DFT results

We ran r2SCAN+rVV10 on Br₅CsPbTl₂ in Immm and found that its hole mass (along a) is 0.26 m_e, its hole mass (along c) is 0.55 m_e and its hole mass (along b) is 1.7 m_e.

When P₂SrZn₂ in I4/mmm is calculated with r2SCAN, the hole mass (in the ab plane) is 1.5 m_e and the hole mass (along c) is 0.17 m_e.

We ran r2SCAN+U on BFe₂O₄ in Pmc2₁ and found that its hole mass (along a) is 6.7 m_e.

We ran r2SCAN on Cl₃La₃O₇Si₂ in P2₁ and found that its hole mass (along b) is 6.3 m_e, its hole mass (at 15° from [10−1]) is 7.1 m_e and its hole mass (at 8° from [101]) is 9.5 m_e.

When BePH in C2/m is calculated with r2SCAN+rVV10, the hole mass (along b) is 1.2 m_e, the hole mass (at 13° from a) is 1.5 m_e and the hole mass (at 13° from the normal to the ab plane) is 5.9 m_e.

When Cl₅N₂Sr₄ in Immm is calculated with r2SCAN+rVV10, the hole mass (along a) is 0.95 m_e, the hole mass (along c) is 6.3 m_e and the hole mass (along b) is 34 m_e.

We ran r2SCAN on BaO₃Te in P2₁/c and found that its hole mass (at 4° from a) is 3.1 m_e, its hole mass (along b) is 21 m_e and its hole mass (at 4° from the normal to the ab plane) is 24 m_e.

We ran r2SCAN on CrKMnSe₃ in P2₁/m and found that its hole mass (along b) is 0.28 m_e.

We ran r2SCAN+rVV10 on Rb2ErInI6 in R-3 and found that its hole mass (in the ab plane) is 1.3 m_e and its hole mass (along c) is 1.3 m_e.

We ran r2SCAN on Mn₂S₈Ti₃ in C2/m and found that its hole mass (at 29° from [101]) is 1.8 m_e, its hole mass (along b) is 2.1 m_e and its hole mass (at 6° from [10−1]) is 3.5 m_e.

When Cl₃CoFr in P6₃/mmc is calculated with r2SCAN+U+rVV10, the hole mass (in the ab plane) is 3.9 m_e and the hole mass (along c) is 2.5 m_e.

When C₉H₂₁CuIN₃ in P-1 is calculated with r2SCAN+rVV10, the hole mass (along b) is 16 m_e.

When Cu(IO3)2 in P21/m is calculated with r2SCAN+rVV10, the hole mass (along a) is 4.0 m_e and the hole mass (along b) is 6.1 m_e.

We ran r2SCAN on F₄NaRh in P2₁/c and found that its hole mass (at 13° from c) is 9.2 m_e, its hole mass (along b) is 9.3 m_e and its hole mass (at 13° from the normal to the bc plane) is 15 m_e.

When Ba₂HfO₄ in Pbam is calculated with r2SCAN, the hole mass (along a) is 2.2 m_e, the hole mass (along b) is 2.2 m_e and the hole mass (along c) is 2.3 m_e.

We ran r2SCAN on In₂O₆W in P2/c and found that its hole mass (along b) is 1.2 m_e, its hole mass (normal to the bc plane) is 2.6 m_e and its hole mass (along c) is 7.5 m_e.

We ran r2SCAN on Ag₄CdS₇Si₂ in Cc and found that its hole mass (along b) is 0.79 m_e, its hole mass (at 5° from c) is 1.3 m_e and its hole mass (at 5° from the normal to the bc plane) is 12 m_e.

We ran r2SCAN on AgCaP in Pnma and found that its hole mass (along b) is 0.11 m_e, its hole mass (along c) is 0.33 m_e and its hole mass (along a) is 0.98 m_e.

When As₄MoNa₆ in P6₃mc is calculated with r2SCAN+rVV10, the hole mass (in the ab plane) is 2.1 m_e and the hole mass (along c) is 1.2 m_e.

When CaFe3N3 in P21/m is calculated with r2SCAN, the hole mass (along b) is 0.83 m_e, the hole mass (at 7° from [101]) is 3.0 m_e and the hole mass (at 7° from [10−1]) is 20 m_e.

We ran r2SCAN+rVV10 on Ca₅Ge₂Te₂ in Cmce and found that its hole mass (along c) is 2.5 m_e, its hole mass (along b) is 2.9 m_e and its hole mass (along a) is 14 m_e.

We ran r2SCAN+rVV10 on Br₆CaKPr in P-31c and found that its hole mass (in the ab plane) is 12 m_e and its hole mass (along c) is 1.1 m_e.

We ran r2SCAN+rVV10 on Br₈CaMg₃ in R-3m and found that its hole mass (in the ab plane) is 4.0 m_e and its hole mass (along c) is 0.58 m_e.

When alpha-Ga₂O₃ is calculated with r2SCAN, the hole mass (in the ab plane) is 2.0 m_e and the hole mass (along c) is 1.9 m_e.